| formula | space group | method | relative energy vs. the Pmmm polymorph [meV/atom] |
|---|---|---|---|
| CsPbI2Br perovskite | P4/mmm, #123 | GGA-PBEsol | -10.91 |